AgGaS2 (I-42d): calculated and measured properties

Lattice thermal conductivity at 300 K
- calculated, Boltzmann equation in PET-MAD, on a structure that the potential relaxed and DFT didn't, by the Boltzmann equation in a learned potential: 0.91 W/(m K)
- lab: 1.4 W/(m K) (thermal conductivity, chalcopyrite)
- lab: 0.015 W/(cm K), or 1.5 W/(m K) (thermal conductivity, chalcopyrite)